Simulation summary

GdScO3 in Imma by DFT-r2SCAN => Gd 5d PDOS per atom integrated over occupied states 1.2, DOS-weighted average of E − E<sub>VBM</sub> over occupied Gd 5d states -2.52 eV, Gd 4f PDOS per atom integrated over occupied states 7.1, DOS-weighted average of E − E<sub>VBM</sub> over occupied Gd 4f states -2.76 eV, Sc 3d PDOS per atom integrated over occupied states 1.2, DOS-weighted average of E − E<sub>VBM</sub> over occupied Sc 3d states -2.58 eV